{"formula": "BaLaSi2", "sg": "P21/m", "xc": "DFT-PBEsol", "average DOS within approximately ±0.4 eV of the Fermi level [states/eV per atom]": 0.669}
{"formula": "rock-salt GaTe", "sg": "Fm-3m", "case": "Br substituting for Te, 1 in 27", "xc": "DFT-HSE06", "remark": "doubtful", "average DOS within approximately ±0.4 eV of the Fermi level [states/eV per atom]": 0.414}
{"formula": "Sr2CuO3 (strontium copper oxide)", "sg": "Immm", "case": "C-for-O substitution (C_{O}) (next to 1 Cu), 1 in 15", "xc": "DFT-r2SCAN", "average DOS within approximately ±0.4 eV of the Fermi level [states/eV per atom]": 0.245}
{"formula": "Ca2Pd3Sn2", "sg": "R3m", "case": "neutral Sn vacancy (11-fold site), 28-atom cell", "xc": "DFT-HSE06", "average DOS within approximately ±0.4 eV of the Fermi level [states/eV per atom]": 0.389}
{"formula": "CaPt2AlSi (calcium platinum aluminum silicide)", "sg": "P4/nmm", "case": "neutral Pt-site vacancy (V_{Pt}) (4-fold site), 30-atom cell", "xc": "SOGGA", "average DOS within approximately ±0.4 eV of the Fermi level [states/eV per atom]": 0.504}
{"formula": "BaIrIn4 intermetallic", "sg": "Pmma", "case": "Pb-for-In substitution (Pb_{In}) (next to 2 Ir), 1 in 16", "xc": "DFT-PBEsol", "average DOS within approximately ±0.4 eV of the Fermi level [states/eV per atom]": 0.316}
{"formula": "BaAu2InBi intermetallic", "sg": "I-4m2", "xc": "optPBE-vdW", "average DOS within approximately ±0.4 eV of the Fermi level [states/eV per atom]": 0.508}
{"formula": "Mo2GaC MAX phase", "sg": "P6_3/mmc", "case": "Li-for-Mo substitution (Li_{Mo}), 1 in 16", "xc": "DFT-PBEsol", "average DOS within approximately ±0.4 eV of the Fermi level [states/eV per atom]": 0.532}
{"formula": "Sc2HfIr2", "sg": "P-3m1", "xc": "HSEsol", "average DOS within approximately ±0.4 eV of the Fermi level [states/eV per atom]": 0.514}
{"formula": "ordered Hf0.5Zr0.5B2", "sg": "P6/mmm", "xc": "DFT (LDA)", "average DOS within approximately ±0.4 eV of the Fermi level [states/eV per atom]": 0.091}
{"formula": "BaYSb (barium yttrium antimonide)", "sg": "I4/mmm", "xc": "M11-L", "average DOS within approximately ±0.4 eV of the Fermi level [states/eV per atom]": 1.363}
{"formula": "TaMn2S6 (tantalum manganese sulfide)", "case": "As-for-S substitution (As_{S}) (next to 2 Mn and 1 Ta) in a sheet, 1 in 18", "xc": "AM05", "average DOS within approximately ±0.4 eV of the Fermi level [states/eV per atom]": 0.427, "spin polarization around the Fermi energy [%]": -38.68, "net magnetic moment of the simulation cell (spin only) [Bohr magnetons]": 13.69, "largest local spin magnetic moment μ_spin [Bohr magnetons]": 2.336}
{"formula": "BaPt2P (barium platinum phosphide)", "sg": "I4_1/amd", "xc": "DFT-PBEsol", "average DOS within approximately ±0.4 eV of the Fermi level [states/eV per atom]": 0.383}
{"formula": "Ag5Al7 intermetallic", "sg": "P2/m", "case": "Si-for-Al substitution (Si_{Al}) (next to 7 Ag and 5 Al), 1 in 14", "xc": "HSE03", "average DOS within approximately ±0.4 eV of the Fermi level [states/eV per atom]": 0.294}
{"formula": "Y2CuGa intermetallic", "sg": "P4/mmm", "case": "Sn-for-Ga substitution (Sn_{Ga}), 1 in 8", "xc": "BEEF-vdW", "average DOS within approximately ±0.4 eV of the Fermi level [states/eV per atom]": 0.731}
{"formula": "La9In3N2 (lanthanum indium nitride)", "sg": "P-3m1", "case": "neutral interstitial C atom (C_{i}), 28-atom cell", "xc": "r2SCAN+SOC", "average DOS within approximately ±0.4 eV of the Fermi level [states/eV per atom]": 0.645}
{"formula": "LaYAl2", "sg": "Fm-3m", "case": "neutral Y-on-La antisite, 32-atom cell", "xc": "DFT-HSE06", "average DOS within approximately ±0.4 eV of the Fermi level [states/eV per atom]": 0.328}
{"formula": "pyrochlore Y2Mo2O7", "xc": "BEEF-vdW", "average DOS within approximately ±0.4 eV of the Fermi level [states/eV per atom]": 0.273, "spin polarization around the Fermi energy [%]": 97.86, "largest local spin magnetic moment μ_spin [Bohr magnetons]": 1.738}
{"formula": "TiMoTe4 (titanium molybdenum telluride)", "sg": "P-3m1", "case": "As-for-Te substitution (As_{Te}) (site 1 of 4), 1 in 24", "xc": "r2SCAN+rVV10", "average DOS within approximately ±0.4 eV of the Fermi level [states/eV per atom]": 0.325}
{"formula": "PdNiGa intermetallic", "sg": "P4/nmm", "case": "Fe-for-Pd substitution (Fe_{Pd}), 1 in 8", "xc": "DFT-HSE06", "average DOS within approximately ±0.4 eV of the Fermi level [states/eV per atom]": 0.271, "spin polarization around the Fermi energy [%]": -13.16, "net magnetic moment of the simulation cell (spin only) [Bohr magnetons]": 5.071, "largest local spin magnetic moment μ_spin [Bohr magnetons]": 3.462}
{"formula": "La2Ni3Zn5 intermetallic", "sg": "P-4m2", "case": "neutral Ni-site vacancy (V_{Ni}) (4-fold site), 30-atom cell", "xc": "DFT-HSE06", "average DOS within approximately ±0.4 eV of the Fermi level [states/eV per atom]": 0.433}
{"formula": "CoCuIn2 intermetallic", "sg": "P4/mmm", "case": "Zn-for-Cu substitution (Zn_{Cu}), 1 in 8", "xc": "r2SCAN+rVV10", "average DOS within approximately ±0.4 eV of the Fermi level [states/eV per atom]": 0.337, "net magnetic moment of the simulation cell (spin only) [Bohr magnetons]": 0.000, "largest local spin magnetic moment μ_spin [Bohr magnetons]": 1.188}
{"formula": "TaMoIr2 intermetallic", "sg": "P4/mmm", "case": "neutral Ta-site vacancy (V_{Ta}), 32-atom cell", "xc": "DFT-PBEsol", "average DOS within approximately ±0.4 eV of the Fermi level [states/eV per atom]": 0.858}
{"formula": "Ti2ZrMoSe8", "sg": "C2/m", "xc": "r2SCAN+rVV10", "average DOS within approximately ±0.4 eV of the Fermi level [states/eV per atom]": 0.310, "largest local spin magnetic moment μ_spin [Bohr magnetons]": 1.581}
{"formula": "Sc3Pt4In", "sg": "R-3m", "case": "neutral Sc-on-In antisite, 32-atom cell", "xc": "DFT-HSE06", "average DOS within approximately ±0.4 eV of the Fermi level [states/eV per atom]": 0.423}
{"formula": "α′-Ag3In", "sg": "Pm-3m", "case": "Li substituting for In, 1 in 8", "xc": "r2SCAN+rVV10+SOC", "average DOS within approximately ±0.4 eV of the Fermi level [states/eV per atom]": 0.274}
{"formula": "B19 TiPd", "xc": "BEEF-vdW", "average DOS within approximately ±0.4 eV of the Fermi level [states/eV per atom]": 1.310}
{"formula": "Ru6ZnSi5 (ruthenium zinc silicide)", "sg": "C2/m", "case": "As-for-Si substitution (As_{Si}) (site 1 of 3), 1 in 10", "xc": "r2SCAN+rVV10", "average DOS within approximately ±0.4 eV of the Fermi level [states/eV per atom]": 0.250}
{"formula": "Hf2Pt2Se3Te5", "sg": "P1", "xc": "SOGGA", "average DOS within approximately ±0.4 eV of the Fermi level [states/eV per atom]": 0.234}
{"formula": "Y2Cu4GaAl3 intermetallic", "sg": "P-4m2", "xc": "DFT-r2SCAN", "average DOS within approximately ±0.4 eV of the Fermi level [states/eV per atom]": 0.440}
{"formula": "Hf4In2BN", "sg": "P-3m1", "case": "C substituting for B, 1 in 4", "xc": "rev-vdW-DF2", "average DOS within approximately ±0.4 eV of the Fermi level [states/eV per atom]": 0.352}
{"formula": "RbCd4P2Bi", "sg": "C2/m", "xc": "DFT-r2SCAN", "average DOS within approximately ±0.4 eV of the Fermi level [states/eV per atom]": 0.106}